| Formula | Space group | Functional | Result |
|---|---|---|---|
| Sc4Ni3Ir | Pmmm | r2SCAN | colour CIELAB (L*) 66; colour CIELAB (a*) 8; colour CIELAB (b*) 1; colour CIELAB (C*) 8 |
| cubic CuMg₃Ba | Pm-3m | r2SCAN | interband ε2 (3 eV) 10; interband ε2 (5 eV) 2.6 |
| TlBaAsS4 | P21/m | r²SCAN+rVV10 | mean electron mass 0.57 m_e |
| monoclinic CoCuLi₂F₆ | P2₁/c | r²SCAN+U | energy above hull 33 meV/atom; density 4.06 g/cm³ |
| ZnIn2Te2S2 | P1 | r²SCAN+rVV10 | bulk over shear modulus 1.96; longitudinal sound speed 3.47 km/s; transverse sound speed 1.91 km/s; mean sound speed 2.13 km/s; Debye temperature 207 K; minimum lattice thermal conductivity 0.43 W/(m K) |
| monoclinic PuGaSrO₅ | C2/c | r2SCAN | energy of formation -2.83 eV/atom |
| orthorhombic Ga₃Ni₅La₂ | Ibam | r2SCAN | colour CIELAB (L*) 81; colour CIELAB (a*) 2; colour CIELAB (b*) 6; colour CIELAB (C*) 6 |
| hexagonal Zn₂MgSr | P6₃/mmc | r2SCAN | permittivity at 633 nm (ε1) -8.7; permittivity at 633 nm (ε2) 9.3 |
| rhombohedral Tl₃AsPo₃ | R3m | r²SCAN+rVV10 | mean Bader basin volume (Tl) 33.1 Å³; mean Bader basin volume (As) 26.0 Å³; mean Bader basin volume (Po) 39.6 Å³ |
| tetragonal PdNbHf₂ | P4/mmm | r2SCAN | mean Bader charge (Hf) 1.01 e; mean Bader charge (Nb) -0.54 e; mean Bader charge (Pd) -1.48 e |
| CeNp3O8 | Cmmm | r²SCAN+U | theoretical least direct gap 0.94 eV; theoretical band gap with spin-orbit coupling 0.71 eV |
| monoclinic GdO₂ | C2/m | r2SCAN | elastic constant (C11) 198 GPa; elastic constant (C12) 141 GPa; elastic constant (C13) 105 GPa; elastic constant (C22) 233 GPa; elastic constant (C23) 113 GPa; elastic constant (C33) 211 GPa |
| orthorhombic TcRb₃O₃ | Cmcm | r2SCAN | volume 23.1 Å³/atom |
| Na2TlReCl8 | P2/m | r²SCAN+rVV10 | distance to the next valence band of its spin 0.48 eV |
| orthorhombic NiScB₂ | Pnma | r2SCAN | mean Bader basin volume (Sc) 9.7 Å³; mean Bader basin volume (Ni) 12.0 Å³; mean Bader basin volume (B) 9.8 Å³ |
| tetragonal Pt₆RhW | I4/mmm | r2SCAN | states at Fermi level with spin-orbit coupling 1.01 per eV per atom; cohesive energy with spin-orbit coupling 5.66 eV/atom |
| hexagonal SnPtNi₄ | P6/mmm | r2SCAN | states at the Fermi level per eV per atom of its element (Ni 3d) 1.43; states at the Fermi level per eV per atom of its element (Pt 5d) 0.49; states at the Fermi level per eV per atom of its element (Sn 5s) 0.048; states at the Fermi level per eV per atom of its element (Sn 5p) 0.24 |
| monoclinic Cu₂Y₈S | C2/m | r2SCAN | nearest neighbours (Y–S) 2.71 Å; nearest neighbours (Y–Cu) 2.85 Å |
| tetragonal AlCuY₂ | P4/mmm | r2SCAN | shear modulus 40.5 GPa; Young's modulus 102 GPa; Poisson ratio 0.26; density 5.01 g/cm³; hydrostatic bulk modulus 69.2 GPa; universal anisotropy index 0.34 |
| tetragonal Al₂AuTi₅ | I4/mmm | r2SCAN | density 6.14 g/cm³ |
| cubic InSr₃O | Pm-3m | r²SCAN+rVV10 | net moment 0.00 μB/atom |
| tetragonal Sn₃PdRh₄La₂ | P-4m2 | r2SCAN | reflectance (450 nm) 48 %; reflectance (550 nm) 47 %; reflectance (633 nm) 54 %; reflectance (650 nm) 55 % |
| CaPd2SbH | Cmcm | r2SCAN | interband ε2 (0.5 eV) 21; interband ε2 (0.75 eV) 17; interband ε2 (1 eV) 16; interband ε2 (1.25 eV) 12; interband ε2 (1.5 eV) 8.2; interband ε2 (2 eV) 8.1 |
| monoclinic SnY₅Se₅ | C2/m | r²SCAN+rVV10 | reflectance (450 nm) 26 %; reflectance (550 nm) 24 %; reflectance (633 nm) 28 %; reflectance (650 nm) 29 % |
| Ba6IrAg2 | P21/c | r2SCAN | mean Bader basin volume (Ba) 42.9 Å³; mean Bader basin volume (Ir) 41.9 Å³; mean Bader basin volume (Ag) 53.4 Å³ |
| Rh2IrZn5 | I4/mmm | r2SCAN | permittivity at 633 nm (ε1) -3.2; permittivity at 633 nm (ε2) 21 |
| La4InSnN | Cmcm | r2SCAN | states at Fermi level with spin-orbit coupling 0.47 per eV per atom |
| orthorhombic Al₄Pt₃La₂Si₂ | Cmmm | r2SCAN | elastic constant (C11) 173 GPa; elastic constant (C12) 101 GPa; elastic constant (C13) 83.8 GPa; elastic constant (C22) 195 GPa; elastic constant (C23) 83.4 GPa; elastic constant (C33) 176 GPa |
| GdAg2Zn3 | P6/mmm | r2SCAN | energy of formation -0.26 eV/atom |
| orthorhombic InZnBiS₄ | Imma | r2SCAN | volume 23.3 Å³/atom |
| hexagonal PdCaSb | P-6m2 | r2SCAN | colour CIELAB (L*) 72; colour CIELAB (a*) -10; colour CIELAB (b*) -8; colour CIELAB (C*) 12 |
| tetragonal Au₅PdCa | I-4m2 | r2SCAN | states at the Fermi level 0.30 per eV per atom |